DFT results

rhombohedral Rb$_2$O (rubidium oxide) (R-3m), (11-20) surface plane, t$_{film}$ = 4.2 Å by GGA-PBEsol (remark: doubtful: the cells may differ in a second way, such as a distortion that only some of them made, so their differences needn't come from the stated change) -> E$_{vac}$ − E$_{CBM}$ 1.37 eV
tetragonal Y$_2$ScCu$_3$ intermetallic (P4/mmm), (101) surface plane, t$_{film}$ = 9.6 Å by SOGGA -> E$_{vac}$ − E$_F$ 3.46 eV
monoclinic ordered Zr$_{0.25}$Ti$_{1.75}$C (Pm), Vac$_{\mathrm{C}}^{0}$ defect (site 1 of 3), supercell of 36 atoms by HISS -> mean density of states in a window of roughly ±0.4 eV centred on E$_F$ 0.494 states/eV per atom
Cs2ZrCl4Br2 (C2/m), (001) surface, 12.2 Å film by HSEsol (remark: doubtful: it includes the strain energy of another functional's geometry) -> γ$_{surf}$ 0.03 J/m2
rhombohedral Cr$_4$BiSe$_8$ (chromium bismuth selenide) (R-3m), Fe$_{\mathrm{Cr}}$ defect (site 1 of 2), sublattice concentration 1/8 by r²SCAN -> mean density of states in a window of roughly ±0.4 eV centred on E$_F$ 0.418 states/eV per atom, spin polarisation in the vicinity of the Fermi level 39.55 %, total spin magnetic moment of the cell 23.9 μ_B, maximum site-projected spin moment 3.538 μ_B
hexagonal AsC$_2$InV$_4$ (11-20) surface (P-6m2), t$_{film}$ = 7.6 Å by HISS (remark: doubtful: it includes the strain energy of another functional's geometry) -> γ$_{surf}$ 2.35 J/m2
hexagonal Hf$_2$S (hafnium sulfide) (P6$_3$/mmc), In$_{\mathrm{Hf}}$ defect, sublattice concentration 1/16 by GGA-PBEsol -> substitution energy 1.14 eV
triclinic ZnGa$_4$Al$_5$ intermetallic (P-1), Sn$_{\mathrm{Ga}}$ defect (site 2 of 2), sublattice concentration 1/20 by HSE -> mean density of states in a window of roughly ±0.4 eV centred on E$_F$ 0.323 states/eV per atom
tetragonal B$_2$CNi$_2$Y (100) surface (I4/mmm), t$_{film}$ = 3.5 Å by GGA-PBEsol -> E$_{vac}$ − E$_F$ 4.40 eV
Ti2VSi2Ge (Cmmm), (010) surface, 6.4 Å film by GGA-PBEsol -> γ$_{surf}$ 1.31 J/m2
CsVF3 (Pm-3m), neutral Cs vacancy, 40-atom cell by TASK (remark: doubtful) -> total spin magnetic moment of the cell 0.003 μ_B, maximum site-projected spin moment 2.701 μ_B
orthorhombic ordered In$_{0.5}$Ga$_{0.5}$As$_{0.5}$Sb$_{0.5}$ (P222$_1$) by GGA-PBEsol -> heat of formation -0.13 eV per atom
HfSb (P213), Nb substituting for Hf, 1 in 16 by HSE (remark: doubtful: it includes the strain energy of another functional's geometry) -> substitution energy 0.69 eV
monoclinic Co$_5$IrPd$_6$ intermetallic (Cm), closely spaced impurity pair by r2SCAN+rVV10 -> mean density of states in a window of roughly ±0.4 eV centred on E$_F$ 0.850 states/eV per atom, spin polarisation in the vicinity of the Fermi level -54.13 %, maximum site-projected spin moment 2.209 μ_B
monoclinic Ca$_3$Pt$_2$Ga$_9$ intermetallic (C2/m) by vdW-DF-C09 -> mean density of states in a window of roughly ±0.4 eV centred on E$_F$ 0.322 states/eV per atom
Ag3InSn2 (Cmcm) by GGA-PBEsol -> heat of formation -0.01 eV per atom
La3Au8Al3 (P-1), neutral Au-on-Al antisite (8-fold site), 28-atom cell, from the pure elements by GGA-PBEsol -> ΔE$_f$ 0.98 eV
monoclinic Rb$_2$Te$_5$ (rubidium telluride) (C2/m), Rb$_{\mathrm{i}}^{0}$ defect, supercell of 28 atoms by HSE -> calculated electronic gap between occupied and empty levels 0.000 eV
Hf2TiNbN4 (I-4m2), neutral Hf vacancy (site 2 of 2), 32-atom cell by r²SCAN -> mean density of states in a window of roughly ±0.4 eV centred on E$_F$ 0.345 states/eV per atom
monoclinic ordered Mg$_{0.4}$Zn$_{0.6}$S$_{0.8}$Se$_{0.2}$ (010) surface (Cm), t$_{film}$ = 3.9 Å by r²SCAN -> E$_{vac}$ − E$_{CBM}$ 2.94 eV
monoclinic S$_3$SbSc$_4$Te (Cm) by HSE -> mean density of states in a window of roughly ±0.4 eV centred on E$_F$ 0.250 states/eV per atom, formation energy referenced to the C2/m phases of Sc$_4$SbTe$_4$ and Sc$_4$SbS$_4$ 12.15 meV atom⁻¹
Nb5Pd2 (I4/mmm), neutral Pd-on-Nb antisite (next to 9 Nb and 5 Pd), 35-atom cell by r2SCAN+SOC -> mean density of states in a window of roughly ±0.4 eV centred on E$_F$ 0.899 states/eV per atom
tetragonal Ni$_4$Zn intermetallic (I4/m), (110) surface plane, t$_{film}$ = 3.9 Å by vdW-DF2 -> E$_{vac}$ − E$_F$ 4.34 eV
tetragonal CaPtIn$_5$ intermetallic (P4/mmm), Zn$_{\mathrm{Pt}}$ defect, sublattice concentration 1/4 by SG4 (remark: doubtful: it includes the strain energy of another functional's geometry) -> substitution energy 1.85 eV
trigonal ordered Mg$_{0.5}$Cd$_{0.25}$Hg$_{0.25}$Se (11-20) surface (P3m1), t$_{film}$ = 6.4 Å by r2SCAN+SOC (remark: doubtful: it includes the strain energy of another functional's geometry) -> γ$_{surf}$ 0.39 J/m2
orthorhombic TiHf$_6$Zr$_2$ intermetallic (Amm2) by BLYP (remark: doubtful: it includes the strain energy of another functional's geometry) -> heat of formation 0.07 eV per atom
orthorhombic LaSc$_2$BiO$_6$ (lanthanum scandium bismuth oxide) (Pmm2), Pb$_{\mathrm{Bi}}$ defect, sublattice concentration 1/4 by r²SCAN -> a-axis lattice constant 3.826 angstrom, unit-cell edge length b 7.822 angstrom, lattice parameter c 5.009 angstrom, mean dopant–neighbour distance over the 4 closest atoms 2.312 angstrom, ΔV$_{atom}$/V$_{atom}$ 0.277 %
monoclinic AlCa$_2$GeP (P2$_1$/m) by GGA-PBEsol -> incompressibility 53 GPa
cubic Co$_2$FeAl intermetallic (Fm-3m), Ag$_{\mathrm{Al}}$ defect, sublattice concentration 1/8 by GGA-PBEsol -> mean density of states in a window of roughly ±0.4 eV centred on E$_F$ 0.485 states/eV per atom, spin polarisation in the vicinity of the Fermi level -2.62 %, total spin magnetic moment of the cell 38.36 μ_B, maximum site-projected spin moment 2.698 μ_B
orthorhombic MoIrSi (molybdenum iridium silicide) (Pnma), Al$_{\mathrm{Si}}$ defect, sublattice concentration 1/8 by MACE-MPA-0 (machine-learned potential) -> substitution energy 0.73 eV
orthorhombic AlNOZn (Pca2$_1$) by r²SCAN -> average volume per atom 11.0 Å^3/atom
hexagonal PdTe (10-10) surface, t$_{film}$ = 7.2 Å by rev-vdW-DF2 -> γ$_{surf}$ 0.63 J/m2